First-principles data

When ordered Hg0.6Zn0.4Te in I-4m2, #119 (-2.4% axial strain in the [001] direction) is calculated with r2SCAN, the calculated band gap Eg is 0.30 eV.